Calculated properties

## pristine (001) facet of anatase TiO2, etch step SF4(g) → F (on 1 Ti) + SF3 (on 1 O), with the surface's Ti-O parted (SF4 breaking its S-F bond), 1.28 nm² surface cell
r2SCAN+rVV10 results
remark: not checked against measurements; the surface is metastable, as it has a lower form
ΔE from the separated reactants to the product: -2.49 eV

## the reaction HCOOH* → COOH* + H* on Rh(111) precovered with 3.0 CH2CHCH2 per nm², 1.01 nm² cell
optB88-vdW//rev-vdW-DF2 results
remark: not checked against measurements
reaction energy for separately adsorbed reactants and products: -0.61 eV

## the reaction C2H2* → CHC* + H* on Si-terminated HfSi(210) (axes b < c < a)
rev-vdW-DF2 results
remark: not checked against measurements
reaction energy for separately adsorbed reactants and products: 0.55 eV

## the reaction Al(N(CH3)2)3* → Al(N(CH3)2)2* + N(CH3)2* on Al-terminated D023-ZrAl3(110)
RPBE//rev-vdW-DF2 results
remark: this method puts whole depositions too far uphill
reaction energy for separately adsorbed reactants and products: -0.89 eV

## reaction Zr(cyclo[C(CH2)CHCHCHCH])(CH3O)(MeCp)(CH3)* → Zr(CH3O)(MeCp)(CH3)* + cyclo[C(CH2)CHCHCHCH]* on Si-terminated ZrSi2(021) (axes c < a < b)
rev-vdW-DF2 results
remark: this method puts whole depositions too far uphill
reaction energy for separately adsorbed reactants and products: -1.09 eV

## Al–Cl bond cleavage in adsorbed AlCpCl2 to AlCpCl* + Cl* on RuAl(110) with mixed Al/Ru termination
RPBE//rev-vdW-DF2 results
remark: this method puts whole depositions too far uphill; an adsorbate's ring lies on the surface, and has nearly left its metal
reaction energy for separately adsorbed reactants and products: 0.25 eV

## F/NH-terminated β-Si3N4(0001) (6.0 F/nm², 6.0 NH/nm²), etch step (*N)2SiF2 + HF(g) + HF(g) → (*N)SiF3 + *NH + HF(g) (HF breaking the Si-N back bond, with a second HF as the proton's relay; once the site has reacted with 1 HF; the site also has a dative bond to *NH2), 1.50 nm² surface cell
HSE06-D3(BJ)//r2SCAN+rVV10 results
remark: not checked against measurements; other bonds change too
reaction energy ΔEr (free reactants → free products): -1.44 eV
energy of the separated products relative to the separated reactants for the best site found: -1.49 eV
ΔE (separated reactants → adsorbed products): -1.74 eV
desorption energy of the gas-phase product: 0.30 eV

## a-SiO2 surface with an areal OH density of 4.1 × 10¹⁴ cm⁻², reaction O-H* + O-Ti(C5Me5)(OMe)2* → (O)2Ti(C5Me5)(OMe)* + MeOH (later ligand exchange; following O-H* + Ti(C5Me5)(OMe)3 → O-Ti(C5Me5)(OMe)2* + MeOH; the grafted Ti is bonded to one O of the surface), 1.45 nm² supercell
HSE06-D3(BJ)//r2SCAN+rVV10 results
remark: not checked against measurements; one patch of a glass that a learned potential made
reaction energy at the most stable site found, to the separated products: 0.96 eV

## decomposition of surface-bound CH3CH2I to surface-bound C2H5 and I on Ir(111) with 7.8 coadsorbed CO per nm², surface cell area 1.03 nm²
rev-vdW-DF2 results
remark: not checked against measurements; the layer rearranges into a higher form than its reference, and a lower one may exist
reaction energy for separately adsorbed reactants and products: -0.71 eV

## Al(C2H5)3_ads + CuI_ads → Al(C2H5)3I_ads + Cu_ads on mixed Al/Cu-terminated θ-CuAl2(101)
rev-vdW-DF2 results
remark: this method puts whole depositions too far uphill
reaction energy for separately adsorbed reactants and products: 0.31 eV

## Ge(100)-2×1 with the dangling bond of every dimer atom saturated by one H, etch step (*Ge)GeH3 + *Ge-H → *Ge + *Ge + GeH4(g) (GeH4 leaving, with a neighbour's H; once the site has reacted with 2 H2), 1.28 nm² surface cell
rev-vdW-DF2//r2SCAN+rVV10 results
remark: r2SCAN+rVV10 missed its lab check on desorption; may include the relief of strain in an etched pit
ΔEr (final state: separated products): 0.93 eV
desorption energy of the gas-phase product: 0.26 eV

## amorphous Si2N2O surface with 1.7 NH2/nm², 3.4 OH/nm² and 3.4 NH/nm², etch step (*NH)2(*O)Si(OH) + HF(g) + NH3(g) → (*NH)2SiF(OH) + *OH + NH3(g) (HF breaking the Si-O back bond, with NH3 as the proton's relay), 1.18 nm² slab cell, reaction at the Si with starting bonds of 1.62 and 1.66 Å to O and 1.70 and 1.73 Å to N, of which the 1.66 Å one is cleaved
RPBE//r2SCAN+rVV10 results
remark: not checked against measurements; its edge-sharing tetrahedra may be unusually reactive; one patch of a glass that a learned potential made; one site of one small amorphous model; the surface is metastable, as it has a lower form
reaction energy ΔEr (free reactants → free products): -0.58 eV
ΔE (separated reactants → adsorbed products): -0.68 eV
desorption energy of the gas-phase product: 0.09 eV

## MoCl4* + Si* → MoCl3* + SiCl* step on Mo/Si-terminated MoSi2(110) (tetragonal phase)
rev-vdW-DF2 results
remark: this method puts whole depositions too far uphill
reaction energy for separately adsorbed reactants and products: 0.81 eV

## dissociation of adsorbed CH3OH into adsorbed CH3O and H on Br-precovered Mo(321) (6.3 Br atoms per nm²), surface cell area 1.11 nm²
rev-vdW-DF2 results
remark: not checked against measurements
reaction energy for separately adsorbed reactants and products: -1.37 eV

## *Al(CH2CHCH2)(C2H5) → *Al(C2H5) + *CH2CHCH2 on the Al-terminated (10-11) facet of Ni2Al3
r2SCAN+rVV10//rev-vdW-DF2 results
remark: this method puts whole depositions too far uphill
reaction energy for separately adsorbed reactants and products: -0.44 eV

## dissociation of adsorbed Hf(NH)F2 into adsorbed HfNF2 and H on the Hf/N-terminated HfN(100) surface
RPBE//rev-vdW-DF2 results
remark: this method puts whole depositions too far uphill
reaction energy for separately adsorbed reactants and products: 0.28 eV

## (110) ZnF2, ligand transfer F* + AlCl(CH3)2 → CH3* + AlFCl(CH3), which hands CH3 to a top Zn atom (originally bonded to 5 F; already with 1 CH3 in place of as many F), 1.65 nm² surface cell
r2SCAN+rVV10 results
remark: not checked against measurements; other bonds change too; the ligand ends on another atom
reaction energy ΔE = E(separated products) − E(separated reactants): 0.00 eV
E_des of the gaseous product: 1.31 eV

## otherwise unpassivated InAs(110) surface, reaction Cl* + H* → HCl(g) (recombinative desorption) at two bonded surface atoms (In-Cl and As-H), 1.57 nm² surface cell
HSE06-D3(BJ)//r2SCAN+rVV10 results
remark: not checked against measurements
energy of reaction to the separated products: 1.25 eV
energy change of reaction up to the adsorbed products: 0.89 eV
product desorption energy: 0.36 eV

## the reaction SiHCl3* → SiHCl2* + Cl* on Ni-terminated δ-Ni2Si(100) (axes b < a < c) precovered with 2.9 CH2CHCH2 per nm², 1.05 nm² cell
rev-vdW-DF2 results
remark: not checked against measurements; the layer rearranges into a higher form than its reference, and a lower one may exist; a pose with a barely broken bond is lower; an adsorbed state may be short-lived
reaction energy for separately adsorbed reactants and products: -0.62 eV

## bare CuO(111), ligand transfer O* + SF4 → O-SF3* + F*, which hands F to a top Cu atom (originally bonded to 3 O), 1.39 nm² cell
RPBE//r2SCAN+rVV10 results
remark: not checked against measurements; its electronic state is in doubt; r2SCAN+rVV10 distorts this crystal's cell
ΔE from the separated reactants to the product: -0.03 eV

## surface reaction Ru(CO)5(ads) + O(ads) → Ru(CO)4(ads) + CO2(ads) on Ru(0001)
optB88-vdW//rev-vdW-DF2 results
remark: this method puts whole depositions too far uphill; a ligand is bound by another atom than usual
reaction energy for separately adsorbed reactants and products: 1.26 eV

## La2Si2O7 with an amorphous structure, reaction La-O + H2 → La-H + H-O of one molecule with one La-O bond, one representative scissile bond (2.43 Å), attacked La centre bound to 8 O, leaving-group O bound to 1 Si and 2 La at 108° and 157° to the scissile bond
rev-vdW-DF2 on r2SCAN+rVV10 geometries results
remark: the same calculation in r2SCAN+rVV10 missed its lab check on reaction energies; a learned potential made the glass; other bonds change too; the search is unsure in glasses with a metal; the attacked bond doesn't fully break
energy change on reaction, starting from the free gas and the gas-free glass (negative when favoured): 1.75 eV

## the reaction Al(dmap)I2* → Al(dmap)I* + I* on Al/Cu-terminated η2-CuAl(001) (axes b < c < a), dmap: 1-dimethylamino-2-propoxide
optB88-vdW//rev-vdW-DF2 results
remark: this method puts whole depositions too far uphill
reaction energy for separately adsorbed reactants and products: -0.25 eV

## reaction SiH3Cl* → SiH3* + Cl* on Si-terminated MnP-type RhSi(011) (axes b < a < c) precovered with 4.4 PF3 per nm², surface cell area 1.58 nm²
RPBE//rev-vdW-DF2 results
remark: not checked against measurements; an adsorbed state may be short-lived
reaction energy for separately adsorbed reactants and products: 0.36 eV

## GeO2 with an amorphous structure, reaction Ge-O + HBr → Ge-Br + H-O of one molecule with one Ge-O bond, one bond selected for low ETS, r = 1.74 Å, CN(attacked Ge) = 4 O, CN(leaving O) = 2 Ge, θ(Ge–O–Ge) = 131°
r2SCAN on r2SCAN+rVV10 geometries results
remark: the same calculation in r2SCAN+rVV10 missed its lab check on reaction energies; a learned potential made the glass; the attacked bond doesn't fully break
energy change on reaction, starting from the free gas and the gas-free glass (negative when favoured): -0.03 eV

## α-Al2O3(0001) hydroxylated to 15.3 bridging OH/nm², reaction O-H* + (O)2Ta(NMe2)3* → (O)3Ta(NMe2)2* + HNMe2 (later ligand exchange; following O-H* + Ta(NMe2)5 → O-Ta(NMe2)4* + HNMe2 and then O-H* + O-Ta(NMe2)4* → (O)2Ta(NMe2)3* + HNMe2; the grafted Ta is bonded to two O and one OH of the surface), 1.37 nm² supercell
rev-vdW-DF2//r2SCAN+rVV10 results
remark: not checked against measurements
ΔE_rxn (to separated products): 1.88 eV
reaction energy at the most stable site found, to the separated products: -0.18 eV
E_adsorbed products − E_reactants, before desorption: 0.35 eV
gaseous product desorption energy: 1.54 eV

## the reaction SiCl2I* → SiClI* + Cl* on Sc/Si-terminated ScSi(010) (axes c < a < b)
RPBE//rev-vdW-DF2 results
remark: not checked against measurements
reaction energy for separately adsorbed reactants and products: -1.01 eV

## hydrogenated amorphous SiC with 42 atomic percent hydrogen (simulated as Si40C44H60), reaction Si-C + H2S → Si-SH + H-C of one molecule with one Si-C bond, reaction at Si having 1 Si–H and 3 Si–C bonds, cleaving a representative 1.86 Å bond to C that is 4-fold coordinated by Si at 95°, 104° and 109° to the cleaved bond
rev-vdW-DF2 on r2SCAN+rVV10 geometries results
remark: the same calculation in r2SCAN+rVV10 missed its lab check on reaction energies; the glass is a bond-switching model
energy change on reaction, starting from the free gas and the gas-free glass (negative when favoured): 1.49 eV

## the reaction Al(CH3CH(CH2)CH3)3* → Al(CH3CH(CH2)CH3)2* + CH3CH(CH2)CH3* on Al-terminated NiAl(100)
optB88-vdW//rev-vdW-DF2 results
remark: this method puts whole depositions too far uphill
reaction energy for separately adsorbed reactants and products: -0.91 eV

## reaction CH3* → CH2* + H* on Ru/Si-terminated CsCl-type RuSi(110) precovered with 8.2 CH3 per nm², surface cell area 0.97 nm²
optB88-vdW//rev-vdW-DF2 results
remark: not checked against measurements; the surface itself rearranges; the layer rearranges into a higher form than its reference, and a lower one may exist
reaction energy for separately adsorbed reactants and products: -0.06 eV

## *CH3F → *CH3 + *F over Pt(111)
rev-vdW-DF2 results
remark: not checked against measurements
reaction energy for separately adsorbed reactants and products: 0.06 eV

## (110)-oriented Si with an otherwise H-saturated surface, reaction Ge2H5* + H* → GeH2* + GeH4(g) (elimination from an adsorbed fragment; the group's GeH3 leaves with the other site's H, and its Ge atom bonds to that site) at two bonded surface atoms (Si-Ge2H5 and Si-H), 1.25 nm² supercell
HSE06-D3(BJ)//r2SCAN+rVV10 with a CCSD(T) cluster correction results
remark: not checked against measurements
ΔE_rxn (to separated products): 1.98 eV
E_adsorbed products − E_reactants, before desorption: 1.78 eV
gaseous product desorption energy: 0.20 eV